DFT results

Q: What does r2SCAN+rVV10 give for F2 on hydroxyl-covered wurtzite ZnO(0001), bridging OH density 5.6 nm⁻² (coverage 0.92 per nm², reacted: split into 2 × F (on Zn), 1 F-F bond opened) (remark: a self-trapped state could be lower; the gap nearly closes, so it's sensitive to the cell and method; the slab has an unscreened polarization field)?
A: The shortest bond from adsorbate F to surface Zn is 2.14 Å.